Measurements on GeSb2Te4 (layered tetradymite-like, R-3m) find a formation enthalpy of -79.14 kJ/mol (298 K, silver-saturated, extrapolated from 455-505 K, EMF of galvanic cells).
Q: What does r²SCAN+rVV10 give for GeSb2Te4 (I-4m2) (remark: doubtful: it includes the strain energy of another functional's geometry)?
A: The heat of formation is 0.01 eV atom⁻¹.

Task: estimate the DFT-LDA result for Fe₂RhCo (No. 65) (remark: doubtful: it includes the strain energy of another functional's geometry).
Answer: heat of formation 0.11 eV atom⁻¹

Task: estimate the PW91 result for K2AuBiI6 (Fm-3m) (remark: doubtful: it includes the strain energy of another functional's geometry).
Answer: heat of formation -0.83 eV atom⁻¹

Task: estimate the MACE-MPA-0 (machine-learned potential) result for V₂WTi₂C₅ (No. 166).
Answer: heat of formation -0.56 eV atom⁻¹

Q: What does PET-OMat-S (machine-learned potential) give for ZrMo3N4 (Cmmm)?
A: The heat of formation is -0.56 eV atom⁻¹.

Q: What does GGA-PBE give for Ca₂NCl (No. 164)?
A: The heat of formation is -1.51 eV atom⁻¹.

Q: What does DFT-LDA give for Sn₇Si₅ (No. 156) (remark: doubtful: it includes the strain energy of another functional's geometry)?
A: The heat of formation is 0.20 eV atom⁻¹.

Task: estimate the GGA-PBEsol result for RuRh (P3m1).
Answer: heat of formation 0.01 eV atom⁻¹

Q: What does GGA-PBEsol give for Sr₂FeVO₆ (No. 123)?
A: The heat of formation is -2.53 eV atom⁻¹.

Task: estimate the SevenNet-l3i5 (machine-learned potential) result for MnPd (No. 166) (remark: not the ground state).
Answer: heat of formation 0.04 eV atom⁻¹

Task: estimate the r²SCAN+rVV10 result for HfGeTi2Se8 (Pmm2).
Answer: heat of formation -0.94 eV atom⁻¹

Task: estimate the PET-MAD-S 1.6 (machine-learned potential) result for KInSn (No. 216).
Answer: heat of formation -0.18 eV atom⁻¹